DFT results

We ran RPBE on Cd2HgS2Se (11-20) [P3m1] (8.5-Å-thick slab) (remark: doubtful: it includes the strain energy of another functional's geometry) and found that its surface energy per unit area is 0.24 J m⁻².

When AgInS2 (11-20) [P3m1] (6.1-Å-thick slab) is calculated with PET-OMat-S (machine-learned potential), the surface energy per unit area is 0.22 J m⁻².

We ran DFT-PBE on CuSbTi (10-10) [P63/mmc] (7.8-Å-thick slab) and found that its surface energy per unit area is 0.72 J m⁻².

When O2Ta (110) [I41/amd] (5.7-Å-thick slab) is calculated with MACE-MPA-0 (machine-learned potential), the surface energy per unit area is 1.48 J m⁻².

We ran DFT-PBE on Al2NP (11-20) [P3m1] (5.2-Å-thick slab) and found that its surface energy per unit area is 0.67 J m⁻².

When the (001) surface of CoNiSi2 [P21] (4.5 Å film) is calculated with DFT-r2SCAN, the surface energy per unit area is 1.43 J m⁻².

When Al2CoNi (100) [Pmma] (4.0-Å-thick slab) is calculated with BLYP (remark: doubtful: it includes the strain energy of another functional's geometry), the surface energy per unit area is 1.33 J m⁻².

When Al2Co2Ga (11-20) [P3m1] (6.0-Å-thick slab) is calculated with SevenNet-0 (machine-learned potential), the surface energy per unit area is 1.50 J m⁻².